{"formula": "GaAl₃B₂P₆", "sg": "#5", "case": "Si_P (next to 2 Al and 2 B), sublattice concentration 1/18", "xc": "r2SCAN+D3(BJ)", "calculated widest gap near the Fermi level [eV]": 0.294, "calculated gap between filled and empty levels [eV]": 0.075}
{"formula": "γ-Y₂Si₂O₇", "sg": "#14", "case": "Sc_Y, sublattice concentration 1/8", "xc": "HSE06", "calculated widest gap near the Fermi level [eV]": 6.775, "calculated gap between filled and empty levels [eV]": 6.775}